r²SCAN+rVV10 predicts that one Pd atom on free-standing monolayer 1H-WSe2 with a vacancy of one W and three of its Se neighbours (cut from the upper face) (at the transition state for passing through) has a distortion energy of the sheet of 0.35 eV.

r²SCAN+rVV10 gives W adatom on a free-standing 1T-PtSe2 monolayer containing a single top-layer Se vacancy (at the transition state for crossing the sheet) a distortion energy of the sheet of 2.30 eV.

r²SCAN+rVV10 gives one Ag atom on free-standing monolayer 1H-MoS2 with one S vacancy in the upper face (at the transition state for passing through) a distortion energy of the sheet of 6.00 eV.

r²SCAN+rVV10 gives Bi single atom + V_S(top) in free-standing GaS monolayer (at the transition state for crossing the sheet) a distortion energy of the sheet of 5.66 eV.